* InGa2P3 (I-4m2), at 4 GPa: GAM volume 21.5 Å³ per atom
* Nb5In (P4/mmm), +3.6% biaxial strain in the (001) plane, other dimensions held: AM05 density of states within about 0.2 eV of the Fermi level 0.807 states/eV per atom, energy relative to the unstrained cell 50.34 meV/atom, mean in-plane stress, positive in tension 11.85 GPa
* Al2Ga2N3P (Cmm2, No. 35): PBEsol transverse speed of sound in a polycrystal 4.411 km/s, elastic Debye temperature 622.0 K
* MgPb2Zn2S5 (R3m): PET-OMat-S (machine-learned potential) volume 20.8 Å³ per atom
* Sr3Ba3P3I2Cl (Cm, No. 8): r²SCAN (remark: doubtful) mean electron mass 0.48 electron masses
* PdCuMg2 (P4/mmm): HSE06 elastic constant C44 56.24 GPa, Poisson's ratio (Hill average) 0.322, longitudinal speed of sound in a polycrystal 4.686 km/s, transverse speed of sound in a polycrystal 2.402 km/s, elastic Debye temperature 318.9 K
* Pt4MoHf (Pmmm, No. 47): PBEsol energy of formation -0.68 eV per atom
* W2TaCN2 (Cm, No. 8): PBEsol bulk modulus 393 GPa
* SrBaPF (P4/nmm, No. 129): LDA hole mass (harmonic mean over directions) 1.175 m_e
* SnZnSc2N4 (Pm, No. 6): PBEsol bulk modulus 138 GPa
* PdLiKF6 (P312, No. 149): RPA@r2SCAN energy of formation -2.16 eV per atom
* RuTiW4Ta4 (P-1, No. 2): r²SCAN volume 16.4 Å³ per atom
* Zn2SnCs2Te4 (C2/m, No. 12): PET-MAD-S 1.6 (machine-learned potential) energy of formation -0.80 eV per atom
* RuCoNbSi2 (I-4m2, No. 119): HSE12 (remark: doubtful: the cells may be in different spin or electronic states, so their differences needn't come from the stated change) lowest optical phonon at the zone centre (negative if imaginary) 88.25 cm⁻¹
* BaRhAsO6 (P312): HISS volume 13.9 Å³ per atom
* Zn2BaGe2 (Fmmm, No. 69): PBEsol (remark: doubtful: it relaxed to a cell whose proportions differ from the given one's by over 8%) density of states within about 0.2 eV of the Fermi level 0.210 states/eV per atom, Drude plasma energy (mean over directions) 3.534 eV, Drude plasma energy (in the basal plane) 3.823 eV, Drude plasma energy (along c) 2.870 eV, resistivity times mean free path, ρλ (mean over directions) 31.25 10⁻¹⁶ Ω m², resistivity times mean free path, ρλ (in the basal plane) 27.68 10⁻¹⁶ Ω m²